v2-sregTM gives NbSnS2Se2 (P-3m1) (+1% biaxial strain in the (0001) plane) an average DOS within approximately ±0.2 eV of the Fermi level of 0.385 states/eV per atom.
PBEsol+SOC gives Al1 Ni7 (Fm-3m, #225) an average DOS within approximately ±0.2 eV of the Fermi level of 1.374 states/eV per atom, a maximum atom-resolved spin moment of 0.416 Bohr magnetons and a largest orbital moment magnitude on any atom of 0.041 Bohr magnetons.
DFT-PBEsol predicts that Co3 Ir1 N1 (Pm-3m, #221) has an average DOS within approximately ±0.2 eV of the Fermi level of 1.363 states/eV per atom, a spin polarization around the Fermi energy of -45.47 % and a maximum atom-resolved spin moment of 1.344 Bohr magnetons.
DFT (LDA) gives Ge3 Nb2 Zr2 (C2/m, #12) (+2.25% (001) biaxial strain) an average DOS within approximately ±0.2 eV of the Fermi level of 0.466 states/eV per atom.